Computed values

[r2SCAN+rVV10] amorphous TiO2 with 4.1 OH/nm², reaction [C4H10O3P]* + Ru(tmm)(CO)3 → [C4H10O3P]Ru(tmm)(CO)2* + CO (Ru(tmm)(CO)3 = tricarbonyl(trimethylenemethane)ruthenium) at a full inhibitor layer of butylphosphonic acid (bound by BuPO3H2 + OH* → PC4H10O3* + H2O; 3.4 per nm²), less one molecule per cell,, 1.46 nm² cell (remark: not checked against measurements; one patch of a glass that a learned potential made; the reference layer relaxed to a lower form): ΔE_rxn (separated reactants → separated products) = 0.98 eV
[HSE06 on r2SCAN geometries] amorphous In-Ga-Zn oxide (In:Ga:Zn = 3:1:2), O atom (bonded to 3 In; 3.99 Å from the defect) at interstitial H (charge -1; as H on metal; nearest metals In at 1.8 Å, In at 2.0 Å, In at 2.8 Å, In at 3.0 Å and In at 3.4 Å) (remark: such values missed their lab check; a learned potential made the glass; usually not the lowest form at this charge; includes a lasting rearrangement of the glass): nuclear quadrupole coupling constant C_Q of ¹⁷O = 4.77 MHz
[RPBE + harmonic transition-state theory on rescaled rev-vdW-DF2 geometries and vibrations] B out-diffusion at the Co/Si-terminated CoSi(100) surface, 1.3 B atoms/nm², from its most stable site up to 2.15 Å deep to that on the surface (remark: not checked against measurements; a host atom moved far off its site; metastable, as a structure with a displaced host atom lies lower): lg(k/s⁻¹) at 200 °C = 9.7, lg(k/s⁻¹) at 300 °C = 10.3, lg(k/s⁻¹) at 400 °C = 10.7
[r²SCAN] amorphous Ga2O3, O atom (bonded to 3 Ga; 3.71 Å from the defect) at interstitial H (charge -1; as a hydroxyl; nearest metals Ga at 2.5 Å, Ga at 2.5 Å, Ga at 2.6 Å, Ga at 2.7 Å and Ga at 2.7 Å) (remark: not checked against measurements; a learned potential made the glass; metals trap two of the electrons, and in HSE06 such forms are almost never as stable as charge +1; includes a lasting rearrangement of the glass; without the cell's charged background, about 0.2 eV higher per unit of positive charge; with the core hole its sign may differ): initial-state ΔBE(O 1s) vs. the O mean in the defect-free film = 0.53 eV, O 1s BE shift (initial state only, same atom, defective minus pristine) = 0.24 eV
[LAK + Boltzmann transport with a constant mean free path] ScPt2In [Fm-3m], r2SCAN structure (remark: the same calculation in r2SCAN missed its lab check; the lattice has imaginary phonons at 295 K in one or more functionals): ordinary Hall effect (OHE) coefficient at 295 K (weak field, negative for electrons) = 0.304 ×10⁻¹⁰ m³/C
[PBE0-D3(BJ)//ωB97X-D3(BJ)] reaction SiH2(OH)(g) + e⁻ → SiH(OH)⁺(g) + H⁻(g) + e⁻ (remark: not checked against measurements): 0 K thermochemical threshold energy = 10.44 eV
[ωB97X-D3(BJ)] gaseous In(allyl)Me2⁻, doublet, rearranged, anion of: (allyl)dimethylindium: In-C distance (min.) = 2.223 Å
[r2SCAN+rVV10] wurtzite Al0.67Sc0.33N(0001) film sandwiched between Si-terminated NiSi2(111) electrodes under short-circuit conditions, 8 cation planes thick, ordered alloy with zigzag chains of the rarer cation, fluorite-type NiSi2 strained to fit the film, abrupt single-domain model, polarized from bottom to top, with one N moved from the film's outermost layer into the electrode at the bottom interface, one per 83 Å², neutral cell, planes counted from the interface that the polarization points away from (remark: not checked against measurements; an electrode reconstructed; the defect is spread over several sites): local density of states at the Fermi energy in cation plane 7 = 0.0036 per eV per cation, local density of states at the Fermi energy in cation plane 8 = 0.020 per eV per cation